bare Mo(110) versus amorphous Si3N4 with 4.3 NH2 and 4.3 NH per nm², initial uptake of tricarbonyl(cycloheptatriene)molybdenum after the inhibitor pyridine (100 Pa; a full layer wherever it stays), precursor at 10 Pa by transition-state theory on rev-vdW-DF2//r2SCAN+rVV10 (no better than guessing on published processes) (remark: this method missed its lab check on sticking probabilities; first steps on ideal surfaces, not a film's selectivity; one patch of a glass that a learned potential made; the slab has a lower form; this approach missed its lab check on selectivity; uptake on Mo(110) is rough) -> log10 of the ratio of the uptake rate on Mo(110) to that on Si₃N₄ at 150 °C -24.5, log10 of the ratio of the uptake rate on Mo(110) to that on Si₃N₄ at 250 °C -20.2, log10 of the ratio of the uptake rate on Mo(110) to that on Si₃N₄ at 350 °C -17.2